First-principles data

With PET-MAD-S 1.6 (machine-learned potential), we obtain for ScPt2Zn3 (P6/mmm) (-0.5% biaxial strain in the (0001) plane) an energy relative to the unstrained cell of 0.497 meV/atom and a mean in-plane stress, positive in tension of -0.990 GPa.